At the HSE06+D3(BJ) level, Hf2SnS4Te2 [P3m1, trigonal] ((0001) in-plane biaxial strain of -1.6%) shows a D(E) averaged from about 0.2 eV below to about 0.2 eV above E_F of 0.143 states/eV per atom.

At the rev-vdW-DF2 level, 6R-tantalum disulphide ((0001) in-plane biaxial strain of -3%) shows a D(E) averaged from about 0.2 eV below to about 0.2 eV above E_F of 0.547 states/eV per atom, a strain energy E_s of 28.12 meV/atom and a mean in-plane stress σ_∥ (positive = tensile) of -7.999 GPa.

According to DFT-HSE06, Sr2Pd3MgBi4 [P-4m2] (remark: doubtful) has a D(E) averaged from about 0.2 eV below to about 0.2 eV above E_F of 0.296 states/eV per atom.

According to AM05, Pt3Ni [P4/mmm] (-0.8% uniaxial strain along [001]) has a D(E) averaged from about 0.2 eV below to about 0.2 eV above E_F of 1.596 states/eV per atom, a Fermi velocity averaged over the Fermi surface of 3.149 10⁵ m/s, a spin polarisation in the vicinity of the Fermi level of -18.59 % and a maximum local spin moment of 0.680 μ_B.

According to SG4, RhB2 [Pmmn, orthorhombic] has a D(E) averaged from about 0.2 eV below to about 0.2 eV above E_F of 0.478 states/eV per atom.

According to HSEsol, NbMo3Co3 [P-6m2, hexagonal] has a D(E) averaged from about 0.2 eV below to about 0.2 eV above E_F of 0.594 states/eV per atom.

At the r2SCAN+rVV10 level, 1T-silicon ditelluride shows a D(E) averaged from about 0.2 eV below to about 0.2 eV above E_F of 0.401 states/eV per atom and a Fermi velocity averaged over the Fermi surface of 5.232 10⁵ m/s.

According to DFT (LDA), RuCu7 [Fm-3m, cubic] has a D(E) averaged from about 0.2 eV below to about 0.2 eV above E_F of 0.657 states/eV per atom.